Calculations on Sn substituting for Sb (site 3 of 4) in In6PAsSb4 (P1) (1 in 8) with r²SCAN yield a cell parameter a of 4.416 Å, a b of 7.448 Å, a lattice parameter c of 11.98 Å, a ⟨d⟩ from the doped site to its 4 NNs of 2.801 Å and a per-atom volume change ΔV/V$_{0}$ of -0.302 %. Calculations on tetragonal cadmium telluride CdTe (No. 136) with HSE12+SOC yield a calculated direct band gap of 1.605 eV. When CdTe (F-43m) is measured, the band gap is 1.45 eV (298 K).